{"compound": "Pd2AuZn", "space_group": "Fm-3m", "method": "DFT-PBEsol", "calculated band gap [eV]": 0.0}
{"compound": "ZrAgAl", "system": "thin film exposing the (100) face, thickness ~11 Å, Pd replacing the outermost Ag atoms", "method": "DFT-PBEsol", "calculated band gap [eV]": 0.0}